DFT (r2SCAN) run on Ti₃CoRh₂ (P4/mmm, #123) finished: (ρλ)_max (worst transport axis) = 25.3 ×10⁻¹⁶ Ω m²
r2SCAN+U run on Sr₂Fe₃Sb(PO₄)₆ (R3, #146) finished: Js = 0.13 T
r2SCAN+rVV10 run on BaPdPtBi₂ (P2₁/m, #11) finished: (ρλ)_max (worst transport axis) = 43.9 ×10⁻¹⁶ Ω m²
DFT (r2SCAN) run on Na4Mn3PaSe8 (R-3m) finished: Mn 3d contribution to N(EF) in states per eV per Mn atom = 0.24, Pa 6d contribution to N(EF) in states per eV per Pa atom = 0.083, Pa 5f contribution to N(EF) in states per eV per Pa atom = 0.14, Se 4p contribution to N(EF) in states per eV per Se atom = 0.27
DFT (r2SCAN) run on Sc₂CuGa₂ (C2/m, #12) finished: free-carrier plasma frequency = 2.90 eV, vF,rms = 3.42 ×10⁵ m/s, bulk resistivity × electron mean free path = 21.5 ×10⁻¹⁶ Ω m², ωp,min = 2.26 eV, maximum plasma frequency = 3.50 eV, best-axis ρλ = 15.3 ×10⁻¹⁶ Ω m²
r2SCAN+rVV10 run on SrCa₂Cu₂ (Cmc2₁, #36) finished: hyperbolic bandwidth = 0.00 eV, absorptive part ε2 of the interband dielectric function averaged from 800 to 2500 nm = 38
DFT (r2SCAN) run on Sr₅CrN₅ (C2/m, #12) finished: rate of change of the band gap with pressure = 3.1 meV/GPa, computed bandgap volume deformation potential αV = -0.15 eV, computed volume deformation potential of the minimum direct band gap = -0.39 eV, bulk modulus = 47.6 GPa
r2SCAN+rVV10 shifted to the HSE06 gap run on Cs₃Rb₃MgCl₈ (R3̄m, #166) finished: direct absorption edge (α = 1 μm⁻¹) = 5.77 eV, computed onset energy in excess of the band gap Eg = 0.11 eV, direct absorption edge (α = 10 μm⁻¹) = 7.20 eV, α at 589 nm (direct transitions only) = 0.00 per μm, ideal PCE at 0.5 μm absorber thickness (direct transitions only) = 0.0 %
DFT (r2SCAN) run on TaCu₅Zn₄ (P4/mmm, #123) finished: tantalum 5d occupation number per atom = 4.2, occupied Ta 5d band centre relative to EF = -2.23 eV, copper 3d occupation number per atom = 9.8, occupied Cu 3d band centre relative to EF = -3.41 eV, zinc 3d occupation number per atom = 10, occupied Zn 3d band centre relative to EF = -7.71 eV
DFT (r2SCAN) run on Nb₂PtAl (P4/mmm, #123) finished: density of states at the Fermi energy including spin-orbit interaction = 0.66 per eV per atom, cohesive energy Ec including the spin-orbit interaction = 5.94 eV atom⁻¹
DFT (r2SCAN) run on MnCoSn4 (I422) finished: main component Vzz of the EFG tensor at Mn = -2.75 ×10²¹ V/m², quadrupole asymmetry parameter for manganese = 0.00, Mn NQCC (absolute value) = 22.0 MHz, highest Mn NQR frequency = 6.59 MHz, main component Vzz of the EFG tensor at Co = -2.50 ×10²¹ V/m², quadrupole asymmetry parameter for cobalt = 0.00
r2SCAN shifted to the HSE06 gap run on Ag₂Mo₂O₇ (C2/m, #12) finished: principal refractive index at 589 nm (14° from a) = 2.11, RI at 589 nm (along b) = 2.31, n at 589 nm along the indicatrix axis 25° from the crystallographic c axis = 2.39